Simulation summary

With B3LYP, we obtain for Hg2Zn3Se3Te2 (No. 8) a computed band gap of 1.04 eV.
With RS-DDH, we obtain for BeMnTe2 (I-42d) a computed minimum direct energy gap of 2.805 eV, a largest atomic spin magnetic moment of 4.399 Bohr magnetons and a median optical excitation energy of 5.787 eV.
Calculations on PbSnS2 (P-1) with LDA yield a CBM effective mass of 0.22 m_0.
Calculations on Mg3Cu4Sn (No. 139) with HSE yield a computed band gap of 0.00 eV.